With DFT (PBEsol), we obtain for Sn₂Ge₅Se₇ (C2/m, monoclinic) (under uniaxial strain of -1% in the [001] direction) an atomic volume of 23 Å^3/atom. With DFT (r2SCAN), we obtain for LiNbO3-type ZnGeO3 (R3c) an atomic volume of 10 Å^3/atom.